DFT results

r2SCAN+U run on fresnoite-type V3K2O8 (remark: the magnetic order is undecided) finished: net magnetic moment = 0.08 μB/atom
GGA-PBE run on monoclinic VKP2S7 (C2, monoclinic) finished: net magnetic moment = 0.00 μB/atom
r²SCAN run on monoclinic SnAuF8 (C2/c, monoclinic) finished: net magnetic moment = 0.00 μB/atom
r2SCAN+rVV10 run on rhombohedral PbSe (R3, rhombohedral) finished: net magnetic moment = 0.00 μB/atom
r2SCAN+rVV10 run on monoclinic Pd2S3Cl (C2/m, monoclinic) finished: net magnetic moment = 0.00 μB/atom
r2SCAN+U run on monoclinic V2Tl2K2O7 (C2/m, monoclinic) finished: net magnetic moment = 0.00 μB/atom
r2SCAN+D4 run on ZnGeI4 (Pm) finished: net magnetic moment = 0.00 μB/atom
r2SCAN0 run on elpasolite LuNaCs2F6 finished: net magnetic moment = 0.00 μB/atom